At the HSE06 on r2SCAN geometries level, an In atom (bonded to 6 O at 2.10 to 2.43 Å) (the higher in coupling of 2 such) in am-InGaZnO4 (defect-free quenched configuration #6) (remark: such values missed their lab check, which had only other elements; a learned potential made the glass) shows a ¹¹⁵In quadrupolar coupling constant C_Q of 182 MHz.

At the DFT-r2SCAN level, an In atom (bonded to 6 O; to 5 O without the defect; 3.09 Å from the defect) at an O vacancy (charge +2; the missing O was bonded to 1 In and 2 Ga; nearest metals Ga at 2.3 Å, Ga at 2.3 Å, Ga at 2.6 Å, Ga at 2.8 Å and In at 3.1 Å) in amorphous In-Ga oxide (In:Ga = 1:1) (remark: such values missed their lab check, which had only other elements; a learned potential made the glass) shows a ¹¹⁵In quadrupolar coupling constant C_Q of -402 MHz and an electric field gradient asymmetry parameter of 0.64.

At the DFT-r2SCAN level, an In atom (bonded to 5 O; 2.95 Å from the defect) at interstitial H (charge -1; as a hydroxyl; nearest metals In at 2.4 Å, In at 2.5 Å, In at 2.9 Å, Ga at 2.9 Å and Ga at 3.3 Å) in amorphous In-Ga-Zn-O (In:Ga:Zn = 3:1:1) (remark: such values missed their lab check, which had only other elements; a learned potential made the glass; metals trap two of the electrons, and in HSE06 such forms are almost never as stable as charge +1) shows a ¹¹⁵In quadrupolar coupling constant C_Q of 161 MHz and an electric field gradient asymmetry parameter of 0.13.

According to LAK on r2SCAN geometries, an In atom (bonded to 6 O; 3.87 Å from the defect) at an O vacancy (charge 0; the missing O was bonded to 3 In; nearest metals In at 1.5 Å, In at 1.9 Å, In at 2.9 Å, In at 3.5 Å and In at 3.7 Å) in amorphous In-Ga-Zn-O (In:Ga:Zn = 4:1:1) (remark: such values missed their lab check, which had only other elements; a learned potential made the glass; the structure isn't a minimum in HSE06) has a ¹¹⁵In quadrupolar coupling constant C_Q of 132 MHz.

At the HSE06 on r2SCAN geometries level, an In atom (bonded to 4 O; to 5 O without the defect; 3.04 Å from the defect) at an O vacancy holding two H (charge 0; as two H on metals; the missing O was bonded to 2 In, 1 Ga and 1 Zn; nearest metals Zn at 1.9 Å, Ga at 2.1 Å, In at 2.5 Å, In at 3.1 Å and In at 3.6 Å) in amorphous In-Ga-Zn-O (In:Ga:Zn = 3:2:1) (remark: such values missed their lab check, which had only other elements; a learned potential made the glass; the sign means little, as η is near 1) shows a ¹¹⁵In quadrupolar coupling constant C_Q of 209 MHz.

According to HSE06 on r2SCAN geometries, an In atom (bonded to 6 O; 3.90 Å from the defect) at interstitial H (charge -1; as H on metal; nearest metals Zn at 1.7 Å, In at 2.0 Å, In at 3.0 Å, Zn at 3.1 Å and In at 3.5 Å) in amorphous In-Ga-Zn-O (In:Ga:Zn = 5:1:3) (remark: such values missed their lab check, which had only other elements; a learned potential made the glass; usually not the lowest form at this charge) has a ¹¹⁵In quadrupolar coupling constant C_Q of -109 MHz.

At the LAK on r2SCAN geometries level, an In atom (bonded to 5 O at 2.08 to 2.29 Å) in am-In2O3 (defect-free quenched configuration #1) (remark: such values missed their lab check, which had only other elements; a learned potential made the glass; the sign means little, as η is near 1) shows a ¹¹⁵In quadrupolar coupling constant C_Q of -109 MHz.

At the LAK on r2SCAN geometries level, an In atom (bonded to 5 O at 2.08 to 2.27 Å) in amorphous indium zinc oxide with an atomic In:Zn ratio of 2:1 (defect-free quenched configuration #2) (remark: such values missed their lab check, which had only other elements; a learned potential made the glass) shows a ¹¹⁵In quadrupolar coupling constant C_Q of 279 MHz.